With GGA-PBEsol, we obtain for trigonal CaCu$_2$Ga$_2$Sr in P-3m1, trigonal a D(E) averaged from about 0.2 eV below to about 0.2 eV above E$_F$ of 0.718 states/eV per atom, a direction-averaged Drude plasma frequency of 5.109 eV, a basal-plane Drude plasma energy ħω_p of 5.763 eV, a c-axis Drude plasma frequency of 3.443 eV, a ρ$_{0λ}$ averaged over transport directions of 10.73 10⁻¹⁶ Ω m² and an in-plane ρ$_0$ × λ (⊥ c) of 8.716 10⁻¹⁶ Ω m².
Calculations on tetragonal Ga$_2$S$_4$Sb in I4/m, tetragonal (+2.4% biaxial strain in the (001) plane, other dimensions held) with LAK (remark: doubtful: a missing or small moment may come from starting with too little spin, or none) yield a D(E) averaged from about 0.2 eV below to about 0.2 eV above E$_F$ of 0.701 states/eV per atom.
Calculations on hexagonal AlB$_2$ (aluminium diboride) in P6/mmm, hexagonal (-1% uniaxial strain along [0001]) with HSE yield a D(E) averaged from about 0.2 eV below to about 0.2 eV above E$_F$ of 0.105 states/eV per atom, a strain energy per atom of 1.340 meV per atom and a σ$_{uniaxial}$ (tensile > 0) of -4.653 GPa.
With AM05, we obtain for trigonal AlAsBi$_2$Ga$_2$ in P3m1, trigonal a D(E) averaged from about 0.2 eV below to about 0.2 eV above E$_F$ of 0.093 states/eV per atom.